1. additional lithium atom in the amorphous Ta50C25N25 matrix, starting positions at the largest voids, after relaxation, mean over sites: r2SCAN meta-GGA (remark: this method missed its lab check; a learned potential made the glass; other atoms move most in some hops; the glass settled further at some sites; single hops understate the barrier to diffusion) lowest barrier for a single hop 1.81 eV, solution energy at the saddle point of the lowest-barrier hop, relative to bulk Li 1.28 eV
2. additional potassium atom in the amorphous Ta50Si20N30 matrix, starting positions at the largest voids, after relaxation, mean over sites: RPBE on r2SCAN geometries (remark: the same calculation in r2SCAN missed its lab check; a learned potential made the glass; other atoms move most in some hops; single hops understate the barrier to diffusion) lowest barrier for a single hop 1.93 eV, solution energy at the saddle point of the lowest-barrier hop, relative to bulk K 5.24 eV